DFT results

According to r²SCAN+rVV10, K3GaTe3 (potassium gallium telluride) (P21/c) has an atomic volume of 36.9 Å^3/atom. At the r²SCAN+D4 level, SeF6 (R-3) shows an atomic volume of 13.4 Å^3/atom. At the r²SCAN+rVV10 level, HgBe2Se3 (mercury beryllium selenide) (Fdd2) shows an atomic volume of 20.4 Å^3/atom. According to r2SCAN, Pd4SiSb (Pnma) has an atomic volume of 15.9 Å^3/atom. At the r²SCAN+rVV10 level, MgZrN2 (I41/amd) shows an atomic volume of 11.4 Å^3/atom. At the r²SCAN+rVV10 level, GeAs2Te4 (R-3m) shows an atomic volume of 27.5 Å^3/atom. At the r²SCAN+rVV10 level, Cu2ZnSiTeSe3 (Cm) shows an atomic volume of 22.1 Å^3/atom. At the r2SCAN level, Y3Ni2Ge3 (yttrium nickel germanide) (Cmcm) shows an atomic volume of 19.0 Å^3/atom. According to r2SCAN, LiYGe (lithium yttrium germanide) (P-62m) has an atomic volume of 20.5 Å^3/atom. At the r²SCAN+rVV10 level, Sc3VO6 (Ia-3) shows an atomic volume of 11.4 Å^3/atom. At the r2SCAN level, GaCr4S8 (gallium chromium sulfide) (F-43m) shows an atomic volume of 18.5 Å^3/atom. At the r2SCAN level, spinel ZnSc2Se4 shows an atomic volume of 23.8 Å^3/atom.